Calculations on a 2D form of Mg₂SnBr₆ (C2/m) (2 layers) with PBE0@PBE yield a theoretical smallest direct gap of 4.519 eV.